Calculations on Mn on B's site in BN [F-43m] (charge 0, spin 2, about D2d symmetry, nucleus: B with 4 N at 1.54 to 1.58 Å, 2.6 Å from the atom with the most spin, mean of 8 alike) with r2SCAN on HSE06 geometries (remark: the ground state is unsure; the sign means little, as η is near 1) yield a boron-11 quadrupole coupling constant (QCC) of -0.25 MHz.